First-principles data

According to r2SCAN, the (110) surface of Li4PbO4 (space group Cmcm) has an ionization potential of 5.38 eV.

At the r²SCAN+rVV10 level, the full-Heusler Sr2AuBi(111) surface shows an ionization potential of 2.91 eV.

At the r²SCAN+rVV10 level, the C18H16N4S2(100) surface (space group P2_1/c, monoclinic) shows an ionization potential of 3.57 eV.

According to r2SCAN, the NaMn3AlO8(1-10) surface (space group P-1, triclinic) has an ionization potential of 6.06 eV.

According to r2SCAN, the K5SiP3(010) surface (space group P2_1/c, monoclinic) has an ionization potential of 1.63 eV.

According to r2SCAN, the (100) surface of AlO(NO3) (space group F-43m, cubic) has an ionization potential of 7.55 eV.

At the r2SCAN level, the aluminium phosphate(100) surface (space group I4_1, tetragonal) shows an ionization potential of 7.76 eV.

According to r2SCAN, the NaRa4B3N6(100) surface (space group Im-3m, cubic) has an ionization potential of 1.44 eV.